Calculated properties

* substitutional H on an O site in amorphous indium zinc oxide (In/Zn = 5/1), q = +1, d(H–In) = 1.91 Å, 2.16 Å, d_min(H···O) = 2.82 Å: DFT (r2SCAN) (remark: a learned potential made the glass; this method's wavenumbers just missed their lab check) highest harmonic wavenumber of H 1214 1/cm, Bader net charge on hydrogen -0.47 e
* a-In-Ga-Zn-O (In:Ga:Zn = 4:2:3) containing an H_i defect, charge state -1, H–In bond lengths 2.00, 2.01 and 2.32 Å, nearest H–O distance 2.64 Å: DFT (r2SCAN) (remark: a learned potential made the glass; this method's wavenumbers just missed their lab check) highest harmonic wavenumber of H 1262 1/cm, Bader net charge on hydrogen -0.50 e
* a-In-Ga-Zn-O (In:Ga:Zn = 3:1:1) containing an H_i defect, q = -1, d(H–In) = 1.91 Å, 1.92 Å, d_min(H···O) = 2.32 Å: DFT (r2SCAN) (remark: a learned potential made the glass; this method's wavenumbers just missed their lab check) highest harmonic wavenumber of H 1270 1/cm, Bader net charge on hydrogen -0.42 e
* an O vacancy holding one H in amorphous In-Ga-Zn oxide (In:Ga:Zn = 1:2:1), charge -1, with H bonded to Ga at 1.56 Å, In at 2.22 Å, and 2.48 Å from the nearest O: DFT (r2SCAN) (remark: a learned potential made the glass; this method's wavenumbers just missed their lab check) highest harmonic wavenumber of H 1950 1/cm, Bader net charge on hydrogen -0.42 e